TaMoS4 in P-6m2, No. 187, neutral H in an interstitial position (H_i), 24 atoms/cell
functional: PBE+D3(BJ)
largest atomic shift in the host crystal: 0.165 Å

chalcopyrite InLiSe2(110) surface, t_film = 8.4 Å
functional: LDA
ionization energy: 6.19 eV

Nb2TaHfN4(11-20) surface in P3m1, No. 156, t_film = 4.5 Å
functional: r²SCAN
density of states within about 0.2 eV of the Fermi energy: 0.629 states/eV per atom

Al3GaPSb2As in Pm, No. 6
functional: PET-OMAD-S (machine-learned potential)
ΔEf: -0.26 eV per atom

GaInO3, (100) thin film, thickness ≈ 13 Å, indices referred to the ordered cell
functional: r²SCAN
ionization energy: 7.02 eV

Al2GaN3(11-20) surface in P3m1, No. 156, t_film = 7.8 Å
functional: PBEsol
average nearest-neighbour interatomic distance: 1.852 Å
slab thickness d between the centres of the outermost atoms: 6.425 Å
minimum distance between any two atoms: 1.784 Å

gray antimony (Sb), neutral Sb self-interstitial (Sb_i), 32 atoms/cell
functional: TPSS
density of states within about 0.4 eV of the Fermi energy: 0.469 states/eV per atom

CdGeN2(11-20) surface in P3m1, No. 156, t_film = 9.8 Å
functional: PBEsol
E_surf: 0.63 J/m2

SnGeS2Se2 in P2/m, No. 10
functional: PBE+D3(BJ)
a-axis length: 5.827 Å
unit cell dimension b: 3.633 Å
unit-cell edge length c: 6.292 Å
density ρ: 5.153 g/cm³
average nearest-neighbour interatomic distance: 2.525 Å
conventional unit-cell parameter β: 90.79 degrees

Ga5Mo2(100) surface in P4/mbm, No. 127, t_film = 13.7 Å
functional: PBE
density of states within about 0.2 eV of the Fermi energy: 0.573 states/eV per atom

BiVO4 in P4/nbm
functional: PET-OMAD-S (machine-learned potential)
bulk modulus K: 128 GPa
observed: BiVO4 (C2/c): bulk modulus = 150 GPa

hexagonal NbSi2(0001) surface, t_film = 6.6 Å
functional: PBE
E_surf: 2.26 J/m2